Computed values

Compound; Case; Functional; Remark; Result
amorphous SiO2 with one OH group to six Si (modelled as Si36O75H6); reaction Si-O + H2 → Si-H + H-O of one molecule with one Si-O bond, at one 1.64 Å bond picked for a low transition state, with the attacked Si bonded to 4 O, and the leaving O to 2 Si at an angle of 120° to the bond, in the product; r2SCAN+rVV10; the glass is a bond-switching model; "Bader atomic charge Q of the attacked silicon centre 3.13 e; Bader charge of the leaving oxygen -1.47 e; Bader charge on the attacking H atom of the molecule -0.64 e; QTAIM charge of the transferred H atom 0.67 e"
a-SiBCN containing 8 at.% H (Si28B24N54C8H10 cell); reaction Si-C + H2 → Si-H + H-C of one molecule with one Si-C bond, product of attack on Si (linked to 3 N, 1 C) with C leaving (linked to 1 B, 3 Si, at 80°/108°/134° to the bond), for one representative linkage of 1.96 Å; r2SCAN+rVV10; "the glass is a bond-switching model; other bonds change too"; "Bader atomic charge Q of the attacked silicon centre 3.00 e; Bader charge of the leaving carbon -2.16 e; Bader charge on the attacking H atom of the molecule -0.70 e; QTAIM charge of the transferred H atom 0.08 e"